Computed values

According to HSE06-D3//r2SCAN+rVV10, SiH₂Cl₂* on rutile GeO₂(110) fluorinated with 5.6 on-top and 5.6 bridging F per nm² (molecular adsorption, coverage 0.93 nm⁻²) (remark: not checked against measurements; depends on the slab's thickness; at best metastable, as a reacted form is lower in r2SCAN+rVV10) has an adsorption energy (negative if bound) of -0.42 eV.

At the r2SCAN+rVV10 level, a 6-atom In cluster on bare TaC(100) (lowest heaped or upright form) shows a shortest In-In distance within the cluster of 2.98 Å, a shortest distance to a surface C atom of 2.38 Å, a net Bader charge on the cluster of 0.66 e, a net Hirshfeld spin moment on the cluster of 0.0 μB and an adhesion energy against the free cluster frozen in this shape (positive if bound) of 8.43 eV.

At the ωB97M-V//ωB97X-D3(BJ) level, the gas-phase dissociation Pt(CO)2(NCMe)⁺ (rearranged) → Pt(CO)2⁺ + MeCN (NCMe: acetonitrile) (remark: not checked against measurements) shows a dissociation energy at 0 K of 1.97 eV.

At the ωB97X-D3(BJ) level, the reactant complex of the gas-phase ligand exchange NiHCl + AlH3 → NiH2 + AlH2Cl (triplet) shows a net spin population on the first reactant's atoms of 1.85.